DFT results

PBE0-D3(BJ)//ωB97X-D3(BJ) gives the gas-phase dissociative electron attachment e⁻ + ZnEtCl → ZnCl⁻ + C2H5 (remark: not checked against measurements) a thermodynamic threshold energy at 0 K of 0.76 eV.
ωB97M-V//ωB97X-D3(BJ) predicts that the process TiI(g) + e⁻ → Ti⁺(g) + I(g) + 2e⁻ (remark: not checked against measurements; unsure, as CCSD(T) disagrees; includes a large, rough spin-orbit shift) has a thermodynamic threshold energy at 0 K of 9.44 eV.
PBE0-D3(BJ)//ωB97X-D3(BJ) predicts that dissociative electron attachment to gas-phase SiHClBrI yielding SiClBrI⁻ + H (remark: not checked against measurements) has a thermodynamic threshold energy at 0 K of 0.50 eV.
ωB97M-V//ωB97X-D3(BJ) predicts that the gas-phase dissociative ionization e⁻ + MoCp(NH2)2 → MoCp(NH2)⁺ + NH2 + 2 e⁻ (remark: not checked against measurements; a ground state's spin is unsure) has a thermodynamic threshold energy at 0 K of 9.19 eV.
CCSD(T)//ωB97X-D3(BJ) predicts that the gas-phase dissociative electron attachment e⁻ + SiCl(OMe) → SiCl⁻ + OCH3 (remark: not checked against measurements) has a thermodynamic threshold energy at 0 K of 3.61 eV.
ωB97M-V//ωB97X-D3(BJ) predicts that the gas-phase dissociative ionization e⁻ + MgCl(NMe2) → Mg(NMe2)⁺ + Cl + 2 e⁻ (remark: not checked against measurements; a ground state's spin is unsure) has a thermodynamic threshold energy at 0 K of 11.75 eV.
CCSD(T)//ωB97X-D3(BJ) gives dissociative electron attachment to gas-phase SO2Cl yielding SOCl⁻ + O (remark: not checked against measurements; a ground state's spin is unsure) a thermodynamic threshold energy at 0 K of 1.73 eV.
ωB97M-V//ωB97X-D3(BJ) predicts that the gas-phase dissociative ionization e⁻ + HfF3(NH3) → HfF3⁺ + NH3 + 2 e⁻ (remark: not checked against measurements) has a thermodynamic threshold energy at 0 K of 8.89 eV.
B2GP-PLYP-D3(BJ)//ωB97X-D3(BJ) gives the gas-phase dissociative ionization e⁻ + GeH2FCl → GeHFCl + H⁺ + 2 e⁻ (remark: not checked against measurements) a thermodynamic threshold energy at 0 K of 17.00 eV.
CCSD(T)//ωB97X-D3(BJ) gives the electron-induced dipolar dissociation of gaseous YCl2Br into Br⁻ and YCl2⁺ (remark: not checked against measurements) a thermodynamic threshold energy at 0 K of 8.02 eV.
r²SCAN-D4//ωB97X-D3(BJ) gives the gas-phase dissociative ionization e⁻ + Hf(NMe2)(OH)2 → Hf(OH)2 + NMe2⁺ + 2 e⁻ (remark: not checked against measurements; a ground state's spin is unsure; the ion is taken intact, though it has a lower isomer) a thermodynamic threshold energy at 0 K of 12.73 eV.
B2GP-PLYP-D3(BJ)//ωB97X-D3(BJ) gives the gas-phase dissociative ionization e⁻ + C5F12 → n-C3F7 + C2F5⁺ + 2 e⁻ (parent molecule: perfluoropentane) (remark: this method's mean absolute error is over its lab check's limit) a thermodynamic threshold energy at 0 K of 12.81 eV.
B2GP-PLYP-D3(BJ)//ωB97X-D3(BJ) predicts that the gas-phase ion-pair formation e⁻ + BMe2(NHMe) → BMe2⁺ + NHMe⁻ + e⁻ (remark: not checked against measurements) has a thermodynamic threshold energy at 0 K of 11.16 eV.
r²SCAN-D4//ωB97X-D3(BJ) gives the gas-phase reaction e + AlH(SiH3) → SiH3⁺ + AlH + 2e (remark: not checked against measurements) a thermodynamic threshold energy at 0 K of 10.07 eV.
PBE0-D3(BJ)//ωB97X-D3(BJ) gives the gas-phase dissociative ionization e⁻ + AlMe2Et → AlMe2 + C2H5⁺ + 2 e⁻ (remark: not checked against measurements) a thermodynamic threshold energy at 0 K of 11.26 eV.
r²SCAN-D4//ωB97X-D3(BJ) gives the gas-phase ion-pair formation e⁻ + GeH2(NMe3) → GeH(NMe3)⁺ + H⁻ + e⁻ (remark: not checked against measurements) a thermodynamic threshold energy at 0 K of 8.39 eV.